DFT results

| Crystal | Space group | Case | Theory | Remark | Result |
|---|---|---|---|---|---|
| clean molybdenum (110) surface | - | reaction Mo-[C5H13O2Si]* + MoO2Cl2 → Mo-MoOCl2(O[C5H13O2Si])* at a full inhibitor layer of trimethoxy(propyl)silane (bound by Si(nPr)(OMe)3 → SiC5H13O2* + CH2O* + ½ H2; 2.0 per nm²), simulation cell cross-section 1.54 nm² | optB88-vdW//r²SCAN+rVV10 | not checked against measurements; the top may be a constrained point on the way into the layer | ΔE‡ relative to the separated reactants -0.74 eV |
| α-cristobalite SiO₂(101) terminated by 4.9 non-geminal single silanol groups per nm² | - | reaction O-H* + Mn(EtCp)2 → O-Mn(EtCp)* + EtCpH (first ligand exchange), periodic surface cell, 1.63 nm² | HSE06-D3(BJ)//r²SCAN+rVV10 | not checked against measurements | E_des of the gaseous product 1.09 eV |
| amorphous multicomponent oxide with In, Ga and Zn cations in a mole ratio of 1:3:6 | - | Zn atom (bonded to 4 O; 2.37 Å from the defect) at an O vacancy holding one H (charge -1; as H on metal; the missing O was bonded to 1 In, 2 Ga and 1 Zn; nearest metals Ga at 1.7 Å, Ga at 1.7 Å, Zn at 1.9 Å, In at 2.6 Å and Ga at 3.2 Å) | HSE06 on r²SCAN geometries | such values missed their lab check; a learned potential made the glass; metals trap two of the electrons, and in HSE06 such forms are almost never as stable as charge +1 | ⁶⁷Zn quadrupole coupling C_Q (eQV_zz/h) 37.0 MHz |
| amorphous HfO₂ surface with an OH density of 6.7 nm⁻² | - | full inhibitor layer of isopropanol (bound by iPrOH + OH* → C3H7O* + H2O), grafting density 5.0 molecules/nm², 1.19 nm² simulation cell | optB88-vdW//r²SCAN+rVV10 | r2SCAN+rVV10 missed its lab check on layers' densities and losses; one patch of a glass that a learned potential made; the full layer is unfavourable at 200 °C and 100 Pa | mean reaction energy per molecule -0.13 eV; reaction energy of putting back the most weakly held molecule 0.21 eV |
| wurtzite AlN with Lu on 16.7% of the cation sites | - | (0001) film at -1% biaxial strain, one quasi-random Al40Lu8N48 cell | r2SCAN meta-GGA | not checked against measurements | static dielectric tensor component ε11 = ε22 at constant strain (3 ∥ c) 8.49; ε33^S (static) 10.38 |
| amorphous Al₂O₃ surface with an OH density of 7.2 nm⁻² | - | reaction C2H3O2* + H* → AcOH at a full inhibitor layer of acetic acid (bound by AcOH + OH* → C2H3O2* + H2O; 5.4 per nm²), simulation cell cross-section 1.11 nm² | HSE06-D3(BJ)//r²SCAN+rVV10 | r2SCAN+rVV10 missed its lab check on layers' densities and losses; an unconfirmed saddle; one patch of a glass that a learned potential made; the slab has a lower form | reaction barrier 1.77 eV |
| Hf₀.₅Zr₀.₅O₂:Mg (6.25 cat%) in the monoclinic P21/c phase with compensating V_O on 3.12% of sites | - | film constrained in plane to the (001) net of the polar phase, biaxially strained by +2%, own lowest-energy orientation, alloy modeled by one Hf₁₅Zr₁₅Mg₂O₆₂ SQS | DFT (PBEsol) | not checked against measurements | shortest axis of the pseudocubic unit cell 5.121 angstrom; intermediate pseudocubic lattice constant 5.141 angstrom; longest pseudocubic lattice constant 5.318 angstrom |
| pseudomorphic Co on Pd(110) | - | - | r²SCAN+rVV10 | this method missed its lab check on wetting; the program warned about an electronic state; the slab's magnetism may be an artefact; the reference is hcp Co, though this method puts fcc lower | incremental formation energy per atom of layer 1 vs. unstrained bulk metal (negative values indicate wetting) 0.05 eV; areal energy cost of depositing the first monolayer from the bulk metal (negative if favorable) 0.08 J/m² |
| dissociative electron capture by gaseous SiF₃(SH) to give SiF₂(SH) + F⁻ | - | - | CCSD(T)//ωB97X-D3(BJ) | not checked against measurements | reaction threshold energy from thermochemistry at 0 K 3.59 eV |
| Ti(CH₃)Cl₃(ads) → TiCl₃(ads) + CH₃(ads) on C49-TiSi₂(021) (Si termination, a < c < b) | - | - | RPBE//rev-vdW-DF2 | DFT didn't follow the whole path; the reactant is unbound in this method, so this means little | intrinsic activation energy of the surface step, from the adsorbed reactant 0.96 eV |
| one Ti atom on free-standing monolayer h-BN with a single B vacancy | - | - | RPBE on r²SCAN+rVV10 geometries | the same calculation in r2SCAN+rVV10 missed its lab check | binding strength at the deepest site, measured from the isolated atom (positive if bound) 11.07 eV; ΔETS for atom permeation, referenced to the gas-phase atom -9.88 eV; ΔE at the most stable site, relative to an adatom on the defect-free sheet -10.70 eV; transition-state energy for passing through the sheet, relative to an adatom on the pristine sheet -9.51 eV |
| bcc wolfram | - | vacancy-mediated tin diffusion on the tungsten sublattice, path: the lowest for long-range travel | DFT (PBEsol) | this method missed its lab check | activation energy for migration under hydrostatic strain, volume change -1.5% 2.241 eV; activation energy for migration under hydrostatic strain, volume change +1.5% 2.198 eV; Em at -2% biaxial (110) in-plane strain, most favourable orientation 2.124 eV; Em at +2% biaxial (110) in-plane strain, most favourable orientation 2.136 eV; lowest migration barrier over all orientations with uniaxial stress along [100] giving -1% strain 2.202 eV; lowest migration barrier over all orientations with uniaxial stress along [100] giving +1% strain 2.197 eV |
| surface-bound PH on silicon-terminated NiSi₂(111) | - | - | r²SCAN+rVV10//rev-vdW-DF2 | the same calculation in rev-vdW-DF2 missed its lab check | ΔE_form (ref. PH₃(g) and H₂(g)) -0.63 eV |
| InGaZnO₄ (indium gallium zinc oxide) | P2/m, #10 | vacancy-silicon pair (V_Ga–Si_Ga), Ga and Zn ordered in rows, charge -1, spin 1/2, about C1 symmetry, nucleus: Ga with 5 O at 1.85 to 2.20 Å, 1.89 Å from the atom with the most spin | HSE06 hybrid DFT | this charge is never the stable one; the isotropic part lacks core polarization | A_iso(⁶⁹Ga) -91.1 MHz; axial hyperfine coupling constant b of ⁶⁹Ga (with A∥ = a + 2b) -0.85 MHz |
| interstitial O atom in the vicinity of the a-Al₂O₃/a-InGaZn₄O₇ interface | - | on the a-Al₂O₃ side, 5.4 Å from interface 2, bonds: 1 O at charge +2, 4 Al at charge -2 | HISS | one site in one model; a metastable level in HSE06; the defect moves or rebonds away from this site; the same calculation in HSE06 missed its lab check | +1/0 CTL referenced to the VBM of amorphous InGaZn₄O₇ 1.18 eV |
| interfacial F in the Rh(111)/Ta-TaN(0001) coincidence interface (Ta-terminated TaN, WC structure type) | - | one impurity atom per 1.00 nm², near-coincidence match of 16:13 surface cells, in-plane rotation 13.9°, misfit accommodated by straining TaN 1.5% and 1.5% | DFT (PBEsol) | not checked against measurements; an idealized interface, with no sites tried inside the TaN | E_seg,min (from a bulk Rh substitutional site, negative if bound) -2.90 eV |
| reaction Ru(acac)* + H* → Ru* + Hacac* on Ru(10-15) | - | Hacac: acetylacetone (enol), acac: acetylacetonate | r²SCAN+rVV10//rev-vdW-DF2 | the same calculation in rev-vdW-DF2 missed its lab check; the saddle is only one stage's, and another may be higher; DFT didn't follow the whole path | ΔE‡ from the separately adsorbed reactants 1.97 eV |
| electron-impact ion-pair formation from gas-phase InClBr giving InBr⁺ and Cl⁻ | - | - | r²SCAN-D4//ωB97X-D3(BJ) | not checked against measurements | reaction threshold energy from thermochemistry at 0 K 7.69 eV |
| electron-impact ion-pair formation from gas-phase SiClBr₂I giving SiClBr₂⁺ and I⁻ | - | - | r²SCAN-D4//ωB97X-D3(BJ) | not checked against measurements | reaction threshold energy from thermochemistry at 0 K 7.65 eV |
| TiAl (titanium monoaluminide) | P4/mmm, #123 | one P atom captured by the Al monovacancy | RPBE on rescaled r²SCAN geometries | not checked against measurements; run without spin, though r2SCAN would give the crystal moments | log₁₀(N_vac/N_host) for a trapped P fraction of 0.5 at T = 100 °C -54.7; log₁₀(N_vac/N_host) for a trapped P fraction of 0.5 at T = 400 °C -31.0; log₁₀(N_vac/N_host) for a trapped P fraction of 0.5 at T = 800 °C -20.0 |
| dissociative electron attachment to gas-phase SiFBr₃ yielding SiFBr₂⁻ + Br | - | - | ωB97M-V//ωB97X-D3(BJ) | not checked against measurements | reaction threshold energy from thermochemistry at 0 K 0.84 eV |
| bcc W(110) / 3 atomic planes of N-terminated rock-salt TiN(111) / fcc Cu(111) junction | - | stack listed bottom to top, 10:9:12 surface unit cells, maximum strain 2.2%, twist between close-packed rows of successive crystals 0° then 29° | r2SCAN meta-GGA | an idealized interface | net Bader charge per unit area of the lower W 11.2 e/nm²; Bader charge per area on the TiN (positive = electron deficit) -15.6 e/nm²; net Bader charge per unit area of the upper Cu 4.3 e/nm² |
| CuAl | C2/m, #12 | (110) surface, outer planes as cut: Al/Cu/Cu/Cu at depths of 0.0/0.2/0.6/1.0 Å, axes: 12.1 × 4.1 × 6.9 Å | RPBE//rev-vdW-DF2 | not checked against measurements | E_surf (at mid-range chemical potentials) 1.25 J/m² |
| amorphous ternary oxide containing indium and gallium in a mole ratio of 1 to 5 | - | Ga atom (with a share of the trapped electrons; neighbours O at 1.89, 1.91 and 2.02 Å; nearest metal Ga at 2.43 Å; 3.52 Å from the defect) at interstitial H (charge -1; as a hydroxyl; nearest metals Ga at 2.5 Å, In at 2.6 Å, Ga at 2.7 Å, Ga at 3.0 Å and Ga at 3.1 Å) | HSE06 ΔSCF on r²SCAN geometries | not checked against measurements; a learned potential made the glass; metals trap two of the electrons, and in HSE06 such forms are almost never as stable as charge +1; without the cell's charged background, about 0.2 eV higher per unit of positive charge | core-electron binding energy shift ΔCEBE of Ga 2p from the Ga mean in the defect-free film -0.73 eV |